alpha-cristobalite SiO₂ (101) surface carrying 4.9 × 10¹⁴ single silanols/cm², band of the O-H stretch of weakly hydrogen-bonded OH bonded to Si (the highest in wavenumber of 3 such; one mode per cell) at the reacting site after the step Hf-O-H* + TiCl4 → Hf-O-TiCl3* + HCl (earlier: HfCl4 binds at O-H and loses Cl as HCl, then H2O replaces the grafted group's Cl with OH, releasing HCl (three times)), slab model with a cell area of 1.6 nm² by rev-vdW-DF2 (remark: not checked against measurements; the product may have lower forms) => IR intensity per cell with the field normal to the surface 14 km/mol